Calculated properties

Compound  Space group  System  Method  Quadrupole coupling eQVzz/h of ⁶⁹Ga [MHz]  Net spin on the atom (in its Voronoi cell) [electrons]
wurtzite GaN  P63mc  B on Ga's site next to Fe on Ga's site, charge -1, spin 2, about C1 symmetry, nucleus: Ga with 4 N at 1.91 to 1.97 Å, 3.23 Å from the atom with the most spin, mean of 2 alike  PBEsol on HSE06 geometries  -11.2  0.009
monoclinic gallia  -  Mg_Ga-Zn_Ga complex, charge -1, spin 1/2, on the Ga site with 4 O at a mean 1.84 Å and the Ga site with 6 O at a mean 2.00 Å, about C1 symmetry, nucleus: Ga with 4 O at 1.83 to 1.86 Å, 3.3 Å from the atom with the most spin  r2SCAN on HSE06 geometries  -18.0  -0.002